Formula & Space group & Case & Theory & Remark & net spin moment [μB/atom] \\
\hline
ScMnPb & P63/mmc & - & MS-PBEl & - & 1.05 \\
trigonal HfVPtS6 & P3m1, #156 & lattice parameters set to HfNbPtS6 values & r2SCAN & - & 0.11 \\
tetragonal Rb2VF4 & I4/mmm, #139 & -1% biaxial strain parallel to (001) & LC-ωPBE & - & 0.00 \\
MnFeAs4 & P2/m & - & rVV10 & - & 0.17 \\
tetragonal NbCoGa2 & P4/mmm, #123 & lattice parameters set to VCoGa2 values & HSE06 & - & 0.24 \\
monoclinic VCdBr4 & C2/m, #12 & - & PBEsol+SOC & - & 0.50 \\
BaSrLaRuO6 & R3 & +3% uniaxial strain along [11-20], other dimensions held & rev-vdW-DF2 & not the ground state & 0.30 \\
NaMnCl3 & R-3 & +3% biaxial strain in the (11-20) plane & r²SCAN+rVV10 & - & 1.00 \\
tetragonal Cs2MoF5 & P4/mmm, #123 & (001)-plane biaxial strain: +1.5%, cell clamped out of plane & r²SCAN+D3(BJ)-ATM & not the ground state & 0.38 \\
orthorhombic Sc2TiTe4 & Cmmm, #65 & lattice parameters set to Sc2HfTe4 values & HSE06 & - & 0.23 \\
tetragonal YFe2Ge2 & I4/mmm, #139 & - & GAM & doubtful: it relaxed to a cell whose proportions differ from the given one's by over 8% & 1.05 \\
MnRhPtAl & F-43m & on the lattice of MnCoPtAl & r2SCAN & - & 1.23 \\